{"compound": "InSCl", "space_group": "Pmmn, No. 59", "method": "HSE06+D3", "heat of formation [eV atom⁻¹]": -1.0}
{"compound": "CaAl2S4", "space_group": "I-4, No. 82", "method": "r²SCAN+rVV10", "volume per atom [Å³/atom]": 22}
{"compound": "MgTi3N4", "space_group": "Pm-3m, No. 221", "method": "r2SCAN meta-GGA", "E_p,mid/E_p,max of the three principal plasma energies": 1, "avg. imaginary dielectric constant from band-to-band transitions (800–2500 nm)": 4.2, "spectrally averaged (700–1350 nm) volume-normalised absorption of a small nanosphere in water [μm² per μm³]": 21.2, "spectrally averaged (400–700 nm) volume-normalised absorption of a small nanosphere in water [μm² per μm³]": 13.1}
{"compound": "AgZnGaS3", "space_group": "Cm", "method": "r2SCAN meta-GGA", "heat of formation [eV atom⁻¹]": -0.7}
{"compound": "WMoO6", "space_group": "P4mm, No. 99", "method": "r²SCAN+D4, averaged at 300 K", "average hole effective mass [mₑ]": 1.66}
{"compound": "antiperovskite Nd3AlN", "method": "PBEsol, Reuss's bound at 300 K", "PBEsol-calculated K_Reuss at 300 K [GPa]": 80.2}
{"compound": "TlBiS2", "space_group": "R-3m, No. 166", "method": "r²SCAN+rVV10", "hole effective mass in the heaviest direction [mₑ]": 0.33, "separation ΔE between the top valence band and the next lower band at the hole band edge [eV]": 1.79, "minimum interband spacing to the next-higher band over near-edge electron states [eV]": 1.35, "smallest energy separation to the next band among states near the valence band maximum [eV]": 1.68}
{"compound": "AcCu2Ag3", "space_group": "P6/mmm, No. 191", "method": "r2SCAN meta-GGA", "volume per atom [Å³/atom]": 20}
{"compound": "NaLiZnS2", "space_group": "P3m1, No. 156", "system": "temperature: 300", "method": "r2SCAN meta-GGA", "Λ_50 at 300 K (phonon BTE, r2SCAN) [nm]": 22.0}
{"compound": "DyInPb2", "space_group": "P4/mmm, No. 123", "method": "r2SCAN meta-GGA", "crystallographic density D_x [g/cc]": 10.59, "energy relative to competing phases [meV atom⁻¹]": 17, "electronic density of states at the Fermi level N(E_F) [per eV per atom]": 0.48}
{"compound": "BaHfCl6", "space_group": "P-31c, No. 163", "method": "r²SCAN+rVV10", "heat of formation [eV atom⁻¹]": -2.5}
{"compound": "Li5H", "space_group": "R-3m", "method": "anisotropic Eliashberg theory in PBEsol", "superconducting transition temperature from anisotropic Eliashberg theory [K]": 4.0}